Crystal & Symmetry & Case & Method & Thermal expansion anisotropy (α$_{max}$ − α$_{min}$ along the cell axes) from 300 K to 800 K in MD with a universal potential [ppm/K] \\
\hline
Sr$_2$PdIn$_3$ & Cm, monoclinic & temperature: 800 & PET-MAD & 17.2 \\